Simulation summary

Within r²SCAN, Rh2AuBi2 (P4/mbm) is found to have an imaginary part of the interband dielectric function at 0.5 eV of 89, an imaginary part of the interband dielectric function at 0.75 eV of 69, an imaginary part of the interband dielectric function at 1 eV of 54, an imaginary part of the interband dielectric function at 1.25 eV of 33, an imaginary part of the interband dielectric function at 1.5 eV of 24 and an imaginary part of the interband dielectric function at 2 eV of 18.

Zr4RhGa (I422) was studied in r²SCAN, where its imaginary part of the interband dielectric function at 3 eV equals 15 and its imaginary part of the interband dielectric function at 5 eV equals 9.4.